First-principles data

1. α-quartz SiO2 (space group P3221), vacancy on the O sublattice, charge +1, spin 1/2, about C1 symmetry, nucleus: O with 2 Si at 1.61 Å, 4.2 Å from the atom with the most spin, mean of 2 alike: HSE06 (remark: this charge is never the stable one) principal component of A(¹⁷O) with the smallest absolute value -3.21 MHz, principal component of A(¹⁷O) with the second-largest magnitude -3.26 MHz, largest-magnitude principal value of the ¹⁷O hyperfine tensor -4.31 MHz, core contribution to the ¹⁷O Fermi contact term 0.14 MHz
2. monoclinic HfO2 (space group P21/c), P on the O site, charge 0, spin 1/2, on the O site with 3 Hf at a mean 2.08 Å, about C1 symmetry, nucleus: O with 4 Hf at 2.16 to 2.24 Å, 2.76 Å from the atom with the most spin: HSE06 (remark: this charge is never the stable one) principal component of A(¹⁷O) with the smallest absolute value -30.3 MHz, principal component of A(¹⁷O) with the second-largest magnitude -30.3 MHz, largest-magnitude principal value of the ¹⁷O hyperfine tensor -61.4 MHz, core contribution to the ¹⁷O Fermi contact term 8.22 MHz
3. InGaZnO4 (space group P2/m), pair made of Li on the Zn site and N on the O site, Ga and Zn ordered in rows, charge -1, spin 1/2, on the O site with 2 Ga and 2 Zn at a mean 2.03 Å, about Cs symmetry, nucleus: O with 1 Zn at 2.05 Å and 3 In at 2.15 Å, 2.9 Å from the atom with the most spin: HSE06 principal component of A(¹⁷O) with the smallest absolute value -4.45 MHz, principal component of A(¹⁷O) with the second-largest magnitude -4.75 MHz, largest-magnitude principal value of the ¹⁷O hyperfine tensor -14.8 MHz, core contribution to the ¹⁷O Fermi contact term 2.45 MHz
4. α-Al2O3, vacancy on the O sublattice, charge -1, spin 1/2, about C1 symmetry, nucleus: O with 4 Al at 1.84 to 2.04 Å, 2.04 Å from the atom with the most spin: HSE06 (remark: this charge is never the stable one) principal component of A(¹⁷O) with the smallest absolute value -45.0 MHz, principal component of A(¹⁷O) with the second-largest magnitude -45.1 MHz, largest-magnitude principal value of the ¹⁷O hyperfine tensor -62.0 MHz, core contribution to the ¹⁷O Fermi contact term 3.71 MHz
5. ordered Hf0.5Zr0.5O2 (space group Pc), oxygen divacancy, polar orthorhombic phase, Hf and Zr in alternate (001) planes, charge +1, spin 1/2, on the O site with 1 Hf and 2 Zr at a mean 2.11 Å and the O site with 2 Hf and 2 Zr at a mean 2.19 Å, about C1 symmetry, nucleus: O with 2 Hf at 2.06 to 2.11 Å and 1 Zr at 2.11 Å, 3.29 Å from the atom with the most spin: HSE06 principal component of A(¹⁷O) with the smallest absolute value -2.80 MHz, principal component of A(¹⁷O) with the second-largest magnitude -3.04 MHz, largest-magnitude principal value of the ¹⁷O hyperfine tensor -14.0 MHz, core contribution to the ¹⁷O Fermi contact term 2.83 MHz
6. ZnO, N on the O site, charge +1, spin 1, about C1 symmetry, nucleus: O with 4 Zn at 1.92 to 2.00 Å, 3.18 Å from the atom with the most spin: HSE06 (remark: this charge is never the stable one) principal component of A(¹⁷O) with the smallest absolute value 1.01 MHz, principal component of A(¹⁷O) with the second-largest magnitude 1.05 MHz, largest-magnitude principal value of the ¹⁷O hyperfine tensor -12.3 MHz, core contribution to the ¹⁷O Fermi contact term 3.62 MHz
7. zircon-type HfSiO4, pair made of a vacancy on the O sublattice and H at an interstitial site, charge 0, spin 1/2, about Cs symmetry, nucleus: O with 1 Si at 1.62 Å and 2 Hf at 2.10 to 2.24 Å, 4.41 Å from the atom with the most spin, mean of 2 alike: HSE06 (remark: this charge is never the stable one) principal component of A(¹⁷O) with the smallest absolute value -19.4 MHz, principal component of A(¹⁷O) with the second-largest magnitude -19.7 MHz, largest-magnitude principal value of the ¹⁷O hyperfine tensor -27.0 MHz, core contribution to the ¹⁷O Fermi contact term 1.46 MHz
8. monoclinic ZrO2, As on the O site, charge +2, spin 1/2, on the O site with 3 Zr at a mean 2.09 Å, about C1 symmetry, nucleus: O with 3 Zr at 2.04 to 2.15 Å, 2.67 Å from the atom with the most spin: HSE06 (remark: this charge is never the stable one) principal component of A(¹⁷O) with the smallest absolute value -8.96 MHz, principal component of A(¹⁷O) with the second-largest magnitude -9.12 MHz, largest-magnitude principal value of the ¹⁷O hyperfine tensor -28.1 MHz, core contribution to the ¹⁷O Fermi contact term 5.09 MHz
9. c-In2O3, pair made of Si on the In site and the O self-interstitial, charge 0, spin 1/2, on the In site with 6 O at a mean 2.19 Å, about C1 symmetry, nucleus: O with 1 Si at 1.68 Å and 3 In at 2.15 to 2.36 Å, 4.56 Å from the atom with the most spin: HSE06 (remark: this charge is never the stable one) principal component of A(¹⁷O) with the smallest absolute value -5.14 MHz, principal component of A(¹⁷O) with the second-largest magnitude -5.21 MHz, largest-magnitude principal value of the ¹⁷O hyperfine tensor -17.0 MHz, core contribution to the ¹⁷O Fermi contact term 3.10 MHz